DFT results

Cu (space group Fm-3m), sulfur atoms randomly occupying copper lattice sites, defect-to-lattice-site ratio 2.9:100
functional: DFT (PBEsol)
typical distance from S to the nearest S: 3.91 Å
typical distance from S to the nearest Cu: 2.42 Å
typical distance from Cu to the nearest Cu: 2.50 Å